DFT results

formula & symmetry & system & method & remark & substitution energy [eV] \\
\hline
K2TeBr6 & P21/c & substitutional iodine impurity at the bromine site (site 2 of 3), 1 in 24 & TM & doubtful: it includes the strain energy of another functional's geometry & 0.41 \\
Pd3S & Cmcm & substitutional cadmium impurity at the palladium site (10-fold site), 1 in 24 & optB88-vdW & doubtful: it includes the strain energy of another functional's geometry & 0.11 \\
face-centered cubic Rh & - & substitutional zinc impurity, 1 in 27 & r2SCAN meta-GGA & - & -0.39 \\
Sc4Ir2Au & R-3m & Cd substituting for Au, 1 in 4 & MS-B86bl & doubtful: it includes the strain energy of another functional's geometry & 1.33 \\